amorphous In-Ga-Zn oxide (In:Ga:Zn = 5:1:3), O atom (neighbours Zn at 1.90 Å (which has 4 O), In at 2.07 Å (5 O), In at 2.11 Å (5 O); 2.89 Å from the defect) at an O vacancy (charge +2; the missing O was bonded to 3 In and 1 Zn; nearest metals Zn at 2.1 Å, In at 2.5 Å, In at 2.6 Å, In at 2.8 Å and Zn at 3.1 Å); LAK ΔSCF on r2SCAN geometries (remark: not checked against measurements; a learned potential made the glass; includes a lasting rearrangement of the glass; without the cell's charged background, about 0.2 eV higher per unit of positive charge); O 1s core-level binding energy shift relative to the O average in the defect-free film: -0.76 eV
solid Ba(C11H14F6NO3)2 (C11H14F6NO3 has SMILES CCOCCOCCN=C(C=C([O-])C(F)(F)F)C(F)(F)F), molecules packed in space group P21, Z(primitive) = 4; rev-vdW-DF2 (remark: this method missed its lab check on differences between like compounds; this functional's sublimation energies depend on the pseudopotentials); electronic energy change on sublimation (no vibrational terms): 187.3 kJ/mol; subl. enthalpy (298 K, ΔE_static − 2RT approximation): 182.3 kJ/mol; static sublimation energy without molecular relaxation: 205.9 kJ/mol; monomer relaxation energy E(optimized) − E(crystal geometry): -18.6 kJ/mol
InGaZnO₄ in a low-density amorphous state at 5.24 g/cm³, H atom (neighbours Zn at 1.65 Å (which has 3 O), Ga at 1.96 Å (3 O); nearest O at 2.52 and 2.55 Å) at an O vacancy with one H 2.1 Å away (charge -1; as H on metal; the missing O was bonded to 2 Ga and 1 Zn; the metals nearest to the vacant site are Ga at 1.4 Å, Ga at 1.4 Å, Zn at 1.9 Å, Ga at 3.8 Å and In at 3.8 Å); r2SCAN (remark: such values missed their lab check, which had only other elements; a learned potential made the glass; metals trap two of the electrons, and in HSE06 such forms are almost never as stable as charge +1); ²H QCC (C_Q): 0.041 MHz; EFG asymmetry parameter η: 0.57
single Si vacancy in the near-interface region of SiO₂ on (111)-oriented Si, 1.5 Å into the Si from interface 2, at a site bonded to 4 Si; HSE06 (remark: one site in one model; includes a wider rearrangement of the stack; the carrier is trapped on other atoms nearby; this method missed its lab check); 0/-1 trap level above the silicon valence band edge: 1.06 eV; (0/-1) charge transition level below the CBM of Si: 0.06 eV; defect level (0/-1) above EV of a-SiO₂: 4.71 eV; energy from the 0/-1 transition level up to the amorphous SiO₂ CBM: 2.76 eV
amorphous phase of In-Ga-Zn-O with 1:2:1 cation stoichiometry, O atom (bonded to 1 In and 2 Ga; to 1 In, 2 Ga and 1 Zn without the defect; 2.12 Å from the defect) at an O vacancy holding one H (charge +1; as H on metal; the missing O was bonded to 1 In and 2 Ga; nearest metals Ga at 1.8 Å, Ga at 2.2 Å, In at 3.3 Å, In at 3.4 Å and Ga at 3.5 Å); r2SCAN (remark: such values missed their lab check; a learned potential made the glass); oxygen-17 quadrupolar coupling C_Q: -3.96 MHz; EFG asymmetry parameter η: 0.73
Mo₃Si (Pm-3n, #223), Cr₃Si-type, (001)[110] shear, other stress components relaxed; PBEsol; true stress in shear at 1.4% strain: 1.63 GPa; true stress in shear at 3.5% strain: 4.07 GPa; true stress in shear at 7% strain: 8.12 GPa; true stress in shear at 10.5% strain: 12.0 GPa; true stress in shear at 14% strain: 15.5 GPa; true stress in shear at 17.5% strain: 18.3 GPa
gas-phase protolysis Ti(N(CH₃)₂)4 + H₂O₂ → Ti(N(CH₃)₂)3(OOH) + HN(CH₃)₂; PBE0-D3(BJ)//ωB97X-D3(BJ) (remark: the same calculation in ωB97M-V missed its lab check on transition metals' reaction enthalpies); ΔHr(T = 298 K): -65.6 kJ/mol
bare GaN(10-10), surface Ga atom (bonded to 3 N, and to Cl of the adsorbate; 0.1 Å below the adsorbate-free surface's top heavy atom; Ga-N 1.82 to 1.94 Å, Ga-adsorbate Cl 2.31 Å; one of 2 alike) beside intact adsorbed Si2Cl6, coverage 1.01 per nm²; PBEsol ΔSCF on r2SCAN+rVV10 geometries (remark: its lab check passed, but had no case like this; partly dissociated, with a bond stretched by over 18%; its calibration, in a metal, may not carry over; at best metastable, as a reacted form is lower); Ga 2p3/2 binding energy (referenced to the vacuum level of the adsorbate-free surface, calibrated to one measured line): 1121.72 eV
polar orthorhombic (Pca21) HfO₂ with Y on 6.25% of the cation sites and V on 6.25% of the cation sites, mechanically free, single SQS configuration Hf₂₈Y₂V₂O₆₄, uniform polarization flip, spacer layers turn polar and polar layers turn into spacers; r2SCAN+rVV10 (remark: not checked against measurements); energy offset of the reversed-polarization state from the starting state, without dopant migration: 0.3 meV per formula unit; switched charge density along c divided by two (Ps): 46.2 μC/cm2
sublimation 1/2 Ag2(thd)2(PEt3)2(s) → AgC17H34O2P(g), molecular crystal in the P-1 structure, primitive cell of 2 formula units; rev-vdW-DF2 (remark: this method missed its lab check on differences between like compounds; this functional's sublimation energies depend on the pseudopotentials); latent heat of sublimation at 298 K: 147.1 kJ/mol
amorphous Ga-Zn oxide (Ga:Zn = 1:5), O atom (neighbours Zn at 1.90 Å (which has 4 O), Zn at 1.92 Å (5 O), Zn at 1.96 Å (4 O); 2.74 Å from the defect) at an O vacancy holding two H (charge 0; as two H on metals; the missing O was bonded to 1 Ga and 3 Zn; nearest metals Ga at 1.6 Å, Zn at 2.1 Å, Zn at 2.2 Å, Zn at 3.0 Å and Zn at 3.5 Å); LAK on r2SCAN geometries (remark: such values missed their lab check; a learned potential made the glass; includes a lasting rearrangement of the glass); oxygen-17 quadrupolar coupling C_Q: -3.93 MHz; EFG asymmetry parameter η: 0.58
a-SiO₂ with 4.1 surface OH sites per nm², band of the Si-O stretch of OH bonded to Hf and Si (one mode per cell) at the reacting site before the step O-H* + (O)2HfCl2* → (O)3HfCl* + HCl (earlier: HfCl4 binds at O-H and loses Cl as HCl, then the grafted group loses Cl as HCl to another O-H), 1.5 nm² surface cell; rev-vdW-DF2 (remark: not checked against measurements; one small patch, and a learned potential made the glass); IR intensity per cell with the field normal to the surface: 39 km/mol
shorted Hf₀.₅Zr₀.₅O₂-based FeCAP (Pca21 phase, (001) orientation) with CoSi₂(001) electrodes terminated by silicon, 8 cation planes thick, ordered alloy, fluorite-type CoSi2 strained to fit the film, abrupt single-domain model, polarization counted from cubic fluorite, with 1/2 O removed for each outermost cation at its top interface, polarized away from the top interface, at the interface that the polarization points toward; r2SCAN+rVV10 (remark: not checked against measurements; the electrode is strained by up to 5.1%); area-normalised count of contacts from film zirconium to electrode silicon: 15.1 per nm²; d_min(Zr_film–Si_electrode): 2.83 angstrom; average length of interfacial contacts between Zr atoms of the film and Si atoms of the electrode: 2.93 angstrom
4H-SiC, complex formed by C-site F and the F interstitial, quasi-cubic C site, spin moment 0 μB in charge state +2 and 1 μB in charge state +1; HSE06; ΔQ (+2/+1): 0.50 amu^½ Å; peak atomic displacement for the +2/+1 charge-state pair: 0.03 angstrom
Mo (Im-3m, #229), ordered alloy with W substituting for 1 of 16 Mo atoms, uncharged Mo₁₅W ordered cell, symmetry Pm-3m, pulled along [100] under uniaxial stress; RPBE (remark: not checked against measurements; earlier instabilities weren't tested; too small to tell from the k-mesh's error); change in ideal tensile strength relative to the pure host: -0.3 %
the reaction (CH3)2NNH2* → CH3N(CH2)NH2* + H* on Rh(111) precovered with 1.9 acac per nm², 1.57 nm² cell, acac: acetylacetonate; r2SCAN+rVV10//rev-vdW-DF2 (remark: the same calculation in rev-vdW-DF2 missed its lab check on clean surfaces' barriers; the barrier may be too high, as the path starts above the reactants' lowest state; the slab's lower magnetic state isn't used); activation energy from the adsorbed reactant: 0.84 eV
amorphous In-Ga oxide (In:Ga = 1:1), Ga atom (neighbours O at 1.81, 1.88 and 1.97 Å; H at 1.56 Å; nearest metal Ga at 2.77 Å; 1.56 Å from the defect) at an O vacancy holding one H (charge -1; as H on metal; the missing O was bonded to 1 In and 2 Ga; nearest metals Ga at 2.0 Å, Ga at 2.2 Å, In at 2.3 Å, In at 2.8 Å and In at 3.5 Å); LAK ΔSCF on r2SCAN geometries (remark: not checked against measurements; a learned potential made the glass; metals trap two of the electrons, and in HSE06 such forms are almost never as stable as charge +1; includes a lasting rearrangement of the glass; without the cell's charged background, about 0.2 eV higher per unit of positive charge); Ga 2p core-level binding energy shift relative to the Ga average in the defect-free film: 0.36 eV
wurtzite ZnO, complex formed by Zn-site Cu and O-site N, charge 0, Cs symmetry, atom: the defect's N, with 1 Cu and 3 Zn as neighbours; r2SCAN; largest principal self-force constant with all other atoms frozen: 16.6 eV/Å²; intermediate principal value of the onsite force-constant tensor Φii (all other atoms clamped): 12.8 eV/Å²; minimum principal value of the onsite force-constant tensor Φii (all other atoms clamped): 12.5 eV/Å²
bare NiSi(010), in the setting Pnma, whose b is the shortest axis, recoil ejection of Si from the surface, kick 25° from the outward normal at a random open azimuth to the Si atom, which has 4 Si-Ni and 1 Si-Si bonds to the surface and lies 0.01 Å below the highest atom, 1.13 nm² cell at 0 K; RPBE on r2SCAN geometries (remark: not checked against measurements); ΔE for removal of neutral Si to infinity (all atoms frozen): 5.37 eV
rutile GeO2 (P42/mnm), Cr on Ge's site, net spin 2 μB at charge 0 and 3 μB at charge -1; HISS + one-dimensional multiphonon theory with HSE06 coupling (remark: other routes probably dominate; such values missed their lab check badly, and real capture can be far faster); direct multiphonon hole capture cross-section at 300 K, charge state -1: 2.4e-15 cm²
sublimation 1/2 In2(C4H7O3)2(Me)4(s) → InC6H13O3(g) (C4H7O3 has SMILES COC(=O)C(C)[O-]), molecular crystal, space group P1, 1 formula unit per primitive cell; rev-vdW-DF2 (remark: this method missed its lab check on differences between like compounds); ZPE correction to the sublimation energy: -4.1 kJ/mol
surface reaction SiBrN(CH₃)₂_ads → SiN(CH₃)₂_ads + Br_ads on tetragonal MoSi₂(110) terminated by both Mo and Si atoms; RPBE//rev-vdW-DF2 (remark: not checked against measurements); ΔE of reaction with adsorbates at infinite separation: 0.00 eV
N impurity at the Sigma 3 (111) symmetric tilt boundary about [1-10] in bcc Ta, most favorable segregation site, 1 solute per 0.76 nm²; r2SCAN; nearest Ta neighbour distance from the N solute: 2.10 angstrom; N solute Voronoi volume: 10.3 Å^3
amorphous ternary oxide containing indium and zinc in a mole ratio of 1 to 1, O atom (bonded to 1 In and 3 Zn; 3.94 Å from the defect) at an O vacancy holding two H (charge +2; as one H on metal and a hydroxyl; the missing O was bonded to 2 In and 2 Zn; nearest metals Zn at 1.9 Å, In at 2.1 Å, Zn at 2.6 Å, In at 3.0 Å and In at 3.6 Å); r2SCAN (remark: not checked against measurements; a learned potential made the glass; without the cell's charged background, about 0.2 eV higher per unit of positive charge; with the core hole its sign may differ); O 1s BE shift (initial state only) vs. mean O BE of the defect-free film: 0.04 eV; initial-state contribution to the O 1s binding energy shift, referenced to the same atom with no defect present: -0.02 eV